Calculated properties

optPBE-vdW run on As2 Ge3 Sb1 in C2/m finished: formation energy = 0.00 eV/atom
MACE-MPA-0 (machine-learned potential) run on Cu1 In3 Mn2 in P4/mmm finished: formation energy = 0.17 eV/atom
rSCAN run on Fe1 Na2 S4 Sn1 in Fmm2 (remark: doubtful: it includes the strain energy of another functional's geometry) finished: formation energy = -0.84 eV/atom
LDA run on Bi1 H1 K1 Tl1 in P3m1 finished: formation energy = -0.17 eV/atom
optPBE-vdW run on Ga2 In1 Te3 in C2/m finished: formation energy = -0.34 eV/atom
PBEsol run on Pb3 S1 Sn3 Te5 in Cm finished: formation energy = -0.34 eV/atom
BEEF-vdW run on HfTi2Ta2N5 in R-3m finished: formation energy = -1.31 eV/atom
r2SCAN run on Hf2 Ni1 Sb1 Ti4 in Pm finished: formation energy = -0.23 eV/atom